First-principles data

PBEsol gives orthorhombic AgZnIn2 in Amm2, no. 38 a ΔHf of 0.01 eV atom⁻¹.